Simulation summary

crystal & symmetry & system & method & remark & result \\
\hline
OH/O-terminated TiN(111), the O filling every site of the would-be next N layer & - & molecular adsorption, coverage 1.08 nm⁻² & RPBE & not checked against measurements; an idealized termination; a bond of the surface opens & binding energy to the surface (negative if bound) -3.78 eV \\
amorphous SiO$_{2}$ with 4.1 OH/nm² & - & reaction O-[C6H15Si]* + HfCl4 → O-HfCl3* + [C6H15Si]Cl at a full inhibitor layer of butyl(dimethylamino)dimethylsilane (bound by SiMe2(nBu)(NMe2) + H* → SiC6H15* + C2H7N; 2.1 per nm²), 10 Pa gas pressure, 1.45 nm² cell & transition-state theory on HSE06-D3(BJ)//r²SCAN+rVV10 & not checked against measurements; one patch of a glass that a learned potential made; the slab has a lower form; with estimated vibrations & log10(net TOF / s⁻¹) at 150 °C, without competing reactions -15.0; log10(net TOF / s⁻¹) at 250 °C, without competing reactions -12.2; log10(net TOF / s⁻¹) at 350 °C, without competing reactions -10.3 \\
decomposition of surface-bound CH$_{2}$CNHCH to surface-bound CH$_{2}$CNHC and hydrogen adatom on Co(0001) & - & - & rev-vdW-DF2 & - & C-H bond length in the transition state (breaking bond) 1.65 Å; imaginary frequency of the transition state (magnitude, rigid slab) 767 cm^-1; net Bader charge of the adsorbate at the transition state -0.86 e; ZPE correction to E$_{a}$,fwd -0.14 eV \\
bare Cu(100) & - & ordered monolayer of the phosphonic acid C4H11O3P (R-PO(OH)2 → RPO3H* + ½ H2, R = butyl) & r²SCAN+rVV10 on rev-vdW-DF2 geometries & this kind of calculation missed its lab check; at one density or more, a proton has passed between the heads, so the equation gives their average form & most stable coverage by energy per molecule (among 3.94, 4.51 and 5.26) 4.51 molecules/nm² \\
hydrogen interstitial (H_i) in a-In-Ga-Zn-O with In:Ga:Zn = 1:4:1 & - & 174-atom model no. 4, E$_{F}$ = E$_{CBM}$, chemical potential from ½H$_{2}$ & hybrid DFT (HSE06) & a learned potential made the glass; the activation energy is too high, to judge by measurements & combined formation (lowest) and long-range migration energy, E$_{f}$ + E$_{b}$, in the +1 charge state 0.66 eV \\
AlN (wurtzite), Li content 2.08% and Si content 4.17% of cation sites & - & stress-free, Al$_{45}$Si$_{2}$LiN$_{48}$ SQS supercell, one configuration, monodomain & DFT (r2SCAN) & the same calculation in r2SCAN+rVV10 missed its lab check & piezoelectric charge constant d33 5.1 pm/V; piezoelectric charge constant d31 -2.1 pm/V; piezoelectric charge constant d15 -2.5 pm/V; effective piezoelectric coefficient d33,f of a clamped film along c 3.93 pm/V \\
an isolated pair of neutral Co and Mo atoms & - & lowest electronic state found & scalar-relativistic r²SCAN & - & highest occupied molecular orbital energy at a separation of 0.25 Å -3.80 eV; highest occupied molecular orbital energy at a separation of 0.3 Å -4.46 eV; highest occupied molecular orbital energy at a separation of 0.35 Å -4.04 eV; highest occupied molecular orbital energy at a separation of 0.4 Å -3.46 eV; highest occupied molecular orbital energy at a separation of 0.45 Å -3.50 eV; highest occupied molecular orbital energy at a separation of 0.5 Å -3.41 eV \\
two-atom system of uncharged Cl and Y in free space & - & pair potential normalized to the Coulomb repulsion of the bare nuclei, lowest electronic state obtained & scalar-relativistic r²SCAN & not checked against measurements & screening function Φ(R = 0.2 Å) 0.251; screening function Φ(R = 0.25 Å) 0.192; screening function Φ(R = 0.3 Å) 0.151; screening function Φ(R = 0.35 Å) 0.122; screening function Φ(R = 0.4 Å) 0.101; screening function Φ(R = 0.45 Å) 0.0810 \\
substitutional Ru on the Al site at the Σ3 (111)[1$\bar{1}$0] symmetric tilt grain boundary of CsCl-type NiAl & - & one solute per 0.57 nm² of boundary area & DFT (r2SCAN) & not checked against measurements & change in Griffith work of interfacial separation per solute atom (Rice-Wang, negative if embrittling), solute at the energetically preferred site on either fracture surface -0.20 eV; solute-induced change in work of separation, with the solute at its most stable site on either fracture surface -0.06 J/m2; FS segregation energy of the solute from a substitutional site in bulk NiAl, minimum-energy site on either fracture surface (negative = bound) -0.82 eV \\
Si–N bond-breaking reaction between H$_{2}$F$_{3}$⁻ and a cluster mimicking silicon nitride (Si(NHSiH$_{3}$)$_{2}$F-NHSiH$_{3}$) under aqueous conditions & - & 3 additional explicit water molecules, 1 M etchant, associative mechanism & ωB97M-V/C-PCM//B3LYP-D4 & this method missed its lab check; the change with temperature is unreliable; ωB97M-V's Si-N barriers are far below those from measured etch rates & decadic logarithm of the Eyring–Polanyi rate per bond in s⁻¹ at 80 °C with etchant at 1 mol dm⁻³ 3.0 \\
Si(001) channel with La-doped HfO$_{2}$/SiO$_{2}$ as gate dielectric & - & Si atom (bonded to 2 O at 1.63 to 1.65 Å and 2 Si at 2.33 to 2.44 Å; 0.4 Å into the Si from the Si/SiO2 interface at the channel's lower face) in a stack & r²SCAN ΔSCF on HSE06 geometries & atoms' shifts narrowly missed their lab check; one small model of the interface; the frozen core made Si's shifts 12% too large in test molecules & Si 2p BE shift (reference: mean Si⁰ peak position inside the Si layer) 1.85 eV \\
Si2N2O & Cmc21 & P on Si's site, charge 0, spin 1/2, about C1 symmetry, nucleus: Si with 1 O at 1.65 Å and 3 N at 1.72 to 1.73 Å, 3.02 Å from the atom with the most spin & PBEsol on HSE06 geometries & this charge is never the stable one; the isotropic part lacks core polarization & isotropic HFCC of ²⁹Si 4.47 MHz; ²⁹Si anisotropic hyperfine parameter b (with A∥ = a + 2b) -1.14 MHz \\